[r2SCAN meta-GGA] wurtzite aluminum nitride in P6_3mc, lead substituting for aluminum, q = -1: Pb off-centering distance d_off = 0.15 angstrom